Simulation summary

MgZnSe2 in P63mc by PBEsol+D3(BJ) -> cell volume per atom 24.1 Å^3/atom